Computed values

conversion of adsorbed CHCHCCHCCH and adsorbed oxygen into adsorbed CHCCHCCHC and adsorbed OH on Rh(100) | harmonic transition-state theory on optB88-vdW//rev-vdW-DF2 (remark: the same calculation in rev-vdW-DF2 missed its lab check on barriers) | common logarithm of the rate constant of the forward reaction in s⁻¹ per site, at 200 °C and unit coverages 0.5 | common logarithm of the rate constant of the forward reaction in s⁻¹ per site, at 300 °C and unit coverages 2.6 | common logarithm of the rate constant of the forward reaction in s⁻¹ per site, at 400 °C and unit coverages 4.1 | log10 of the reverse rate constant in s⁻¹ at 300 °C, per site at unit coverages 3.2
amine-functionalized monoclinic HfO2(001) bearing 3.8 bridging NH2 and 3.8 bridging OH groups per square nanometer, C atom (in C5H7O2; bonded to 3 H and C; one of 2 alike) of reacted acetylacetone (enol) (split into C5H7O2 (on Hf) and H (on N)), surface coverage 0.95 nm⁻² | HSE06 ΔSCF on r2SCAN+rVV10 geometries (remark: not checked against measurements; the surface is metastable, as it has a lower form; other products may be lower) | core-level C 1s binding-energy shift relative to C bonded to 3 H and C in gaseous Hacac, a mean over 2 such atoms -0.99 eV
ZrCl4 on the GaN(10-10) surface, terminated by F on the outermost Ga and H on the outermost N, one per atom, coverage 1.01 per nm², reacted: ZrFCl4 (with F from the surface, on F and Ga) | HSE06-D3//r2SCAN+rVV10 (remark: not checked against measurements; other products may be lower) | E_ads for reactive adsorption from the gas phase (negative if exothermic) -1.83 eV
reaction Ni(tmeda)Cl2* + H* → Ni(tmeda)Cl* + HCl* on Ni/Si-terminated NiSi(010) (axes b < a < c), tmeda: tetramethylethylenediamine | rev-vdW-DF2 (remark: this method puts whole depositions too far uphill) | energy change of the surface reaction, each species adsorbed on its own 0.85 eV
Ti2AlN [P63/mmc], Sc on Al's site | DFT-r2SCAN (remark: not checked against measurements) | dissolution energy of Sc with elemental bulk Sc and Al as reference states 1.14 eV
amorphous-phase GeS2, reaction Ge-S + HCl → Ge-Cl + H-S of one molecule with one Ge-S bond, scission of a representative 2.22 Å bond, with 4 S around the attacked germanium and 2 Ge subtending 106° at the leaving sulfur | r2SCAN on r2SCAN+rVV10 geometries (remark: barely checked against measurements; a learned potential made the glass; probably about 0.2 eV too low, to judge by coupled cluster on molecules) | transition state energy ETS (referenced to the free gas and pristine glass) 1.13 eV | ΔE‡ relative to the molecule's lowest minimum beside the bond 1.23 eV
4H-SiC [P63mc], interstitial Ag, 4H polytype, charge 0, spin 1/2, about Cs symmetry, nucleus: C with 4 Si at 1.79 to 1.91 Å, 1.79 Å from the atom with the most spin | PBEsol on HSE06 geometries (remark: this charge is never the stable one) | carbon-13 contact hyperfine coupling 31.3 MHz | axial component b of the carbon-13 hyperfine tensor (A∥ = a + 2b) 3.11 MHz | atomic spin population (Voronoi partitioning) 0.037 electrons
gas-phase reaction Al(CH3)I2 → AlI + CH3I | transition-state theory on PBE0-D3(BJ) with Lindemann falloff (remark: the same calculation in ωB97M-V missed its lab check on main-group rates) | log10(k_uni/s⁻¹) at 300 °C, 100 Pa N2 buffer gas -20.4
attack of aqueous F⁻, accompanied by NH4⁺, that breaks the Si–Si bond of the Si cluster model SiH2(OH)-SiH3, 3 extra explicit H2O, [preassociated etchant] = 1 M, associative mechanism | r2SCAN-D4/SMD//B3LYP-D4 (remark: this method missed its lab check) | Gibbs free energy of the reactant complex relative to the separated reactants at 25 °C 14.0 kJ mol⁻¹ | Gibbs free energy of the first transition state (Si-F bond formation) relative to the separated reactants at 25 °C 40.3 kJ mol⁻¹ | Gibbs free energy of the first intermediate (adduct) relative to the separated reactants at 25 °C 30.9 kJ mol⁻¹ | Gibbs free energy of TS2 (Si–Si bond cleavage) relative to the separated reactants at 25 °C 57.0 kJ mol⁻¹ | free energy of intermediate 2, with the bond cleaved and a new group on the centre, relative to the isolated reactants at 25 °C 40.0 kJ mol⁻¹ | Gibbs free energy of the product complex relative to the separated reactants at 25 °C -80.2 kJ mol⁻¹
reaction Ir(MeCp)(chd)* → Ir(cyclo[CH2CHCHCHCHCH])(MeCp)* + H* on Ir(211) precovered with 1.6 (MeCp) per nm², 1.82 nm² cell, chd: 1,3-cyclohexadiene | harmonic transition-state theory on RPBE//rev-vdW-DF2 (remark: may be too fast, as any rise to the separated fragments isn't counted) | log10(reaction probability per collision from the gas) at 300 °C, site blocking by the layer ignored -27.2
pentatitanium trisilicide (Ti5Si3) [P63/mcm], Hf-on-Si substitution (HfSi) | optB86b-vdW on r2SCAN geometries (remark: not checked against measurements) | dissolution energy of Hf with elemental bulk Hf and Si as reference states 3.84 eV
sinoite (disilicon dinitride oxide), Cr-on-Si substitution (CrSi), charge +1, spin 1/2, about C1 symmetry, nucleus: N with 1 Cr at 1.75 Å and 2 Si at 1.77 Å, 1.75 Å from the atom with the most spin | PBEsol on HSE06 geometries | isotropic hyperfine parameter A_iso of ¹⁴N -6.68 MHz | nitrogen-14 anisotropic hyperfine parameter (A∥ − a)/2 -2.91 MHz | e²Qq/h (¹⁴N) 0.36 MHz | atomic spin population (Voronoi partitioning) -0.025 electrons
polar Pca2_1 ZrO2(001) slab between the (110) faces of two molybdenum electrodes shorted together, 8 cation planes thick, bcc Mo strained to fit the film, abrupt single-domain model, polarization counted from cubic fluorite, with 1/2 H added for each outermost cation at its top interface, polarized away from the top interface | LDA on r2SCAN+rVV10 geometries (remark: not checked against measurements) | electron barrier shift ΔΦe at the upper interface (nonstoichiometric minus stoichiometric) 0.13 eV
diamond (carbon), B on a lattice site neighboring B on a lattice site (BC–BC), charge -1, spin 1/2, about D3d symmetry, nucleus: B with 3 C at 1.56 Å and 1 B at 1.77 Å, part of the defect and with the most spin, mean of 2 alike | r2SCAN on HSE06 geometries | boron-11 quadrupole coupling constant (QCC) 1.93 MHz | atomic spin population (Voronoi partitioning) 0.301 electrons
initially clean Mo(110) with 4.8 N atoms added per nm², recoil ejection of N from the surface, 7.613 eV primary knock-on atom N in the topmost position, 3 N–Mo bonds to the slab, directed along the normal toward vacuum, 0.84 nm² cell, 0 K, one simulation | r2SCAN molecular dynamics | potential energy gain after 5.48 fs 1.93 eV | potential energy gain after 12.61 fs 5.11 eV | potential energy gain after 23.8 fs 6.38 eV | potential energy gain after 39.74 fs 6.82 eV | potential energy gain after 59.39 fs 7.00 eV
trinickel silicide (Ni3Si) [Pm-3m], Pt diffusion by exchange with a vacancy, occupying the Ni lattice site, associated with a missing Ni atom | DFT-r2SCAN (remark: this method missed its lab check; an upper bound) | activation energy for diffusion with a frozen-in vacancy concentration 1.01 eV
c-indium sesquioxide, N-on-O substitution neighboring a N-on-O substitution (NO–NO), charge +2, spin 1, about C2 symmetry, nucleus: In with 6 O at 2.12 to 2.23 Å, 4.83 Å from the atom with the most spin, mean of 2 alike | DFT-HSE06 (remark: the isotropic part lacks core polarization) | A_iso(¹¹⁵In) 5.60 MHz | ¹¹⁵In anisotropic HF coupling A_aniso (A∥ = A_iso + 2A_aniso) 0.52 MHz
cadmium(II) telluride (CdTe) [F-43m], under [100] uniaxial compressive stress | DFT-r2SCAN | d(Cd–Te) of the most stretched bond at compressive strain εc = 22% 2.841 Å | d(Cd–Te) of the most stretched bond at compressive strain εc = 24% 2.844 Å | d(Cd–Te) of the most stretched bond at compressive strain εc = 26% 2.847 Å | d(Cd–Te) of the most stretched bond at compressive strain εc = 28% 2.851 Å
hexagonal lanthanum(III) oxide, Ti-on-La substitution (TiLa), charge +2, spin 1/2, about Cs symmetry, nucleus: La with 7 O at 2.31 to 2.69 Å, 2.67 Å from the atom with the most spin | DD-PBE0 on HSE06 geometries (remark: the isotropic part lacks core polarization) | ¹³⁹La isotropic hyperfine coupling constant -5.17 MHz | lanthanum-139 axial hyperfine parameter b (with A∥ = a + 2b) 27.3 MHz
2H-MoS2 [P63/mmc], Cl on S's site next to interstitial H, 2H polytype, at the measured lattice, charge -1, Cs symmetry, local vibrational mode: the highest of 4, mainly a stretch of Mo-H | DFT-r2SCAN | proportion of the vibrational mode's kinetic energy localised on the hydrogen of the defect 0.99 | tilt of the defect H atom's oscillation direction away from the c-axis 71 degrees
hafnon (hafnium orthosilicate), vanadium-on-Hf substitution, spin state with total moment 2 μB for defect charge -1 and 3 μB for defect charge -2 | HISS (remark: from an extrapolated curve; such barriers missed their lab check, and real ones can be far lower) | classical barrier to electron trapping by the defect in charge state -1, from configuration-coordinate curves 0.25 eV
adsorbate-free anatase TiO2(001), etch step F2(g) → F (on 1 O and 2 Ti) + F (on 1 Ti), with the surface's Ti-O parted (F2 breaking its F-F bond), cell area 1.28 nm² | rev-vdW-DF2//r2SCAN+rVV10 (remark: not checked against measurements; the surface is metastable, as it has a lower form) | ΔE from the separated reactants to the product -3.28 eV
WSi2 [I4/mmm], free-standing 1.14 nm thick (110) film, 5 atomic layers, with 5.6 O atoms/nm² adsorbed in an ordered layer on the top face, 300 K, current along [1-1-1], by projection on atomic spheres | DFT-r2SCAN | ballistic conductance projected onto the O adsorbate, normalized to the total 1.6 % | proportion of the total ballistic conductance G_bal on the W and Si atoms of plane 1 from the top 21.5 % | proportion of the total ballistic conductance G_bal on the W and Si atoms of plane 2 from the top 14.6 % | proportion of the total ballistic conductance G_bal on the W and Si atoms of plane 3 from the top 12.1 % | proportion of the total ballistic conductance G_bal on the W and Si atoms of plane 4 from the top 11.6 % | proportion of the total ballistic conductance G_bal on the W and Si atoms of plane 5 from the top 38.5 %
beta-gallia [C2/m], Ga vacancy defect neighboring a S-on-O substitution (VGa–SO), CN(Ga site) = 4 O at 1.84 Å on average, CN(O site) = 3 Ga at 1.87 Å on average, total moment 1 μ_B in the +2 charge state and 0 μ_B in the +1 charge state, using the metastable structure of the +1 charge state | DFT-HSE06 (remark: it has rearranged away from the named sites; one charge is never the lowest (negative U); the same atoms are lower as another defect; the host also self-traps holes; such energies were too low in their lab check) | vertical emission energy for radiative hole capture at charge state +1 1.41 eV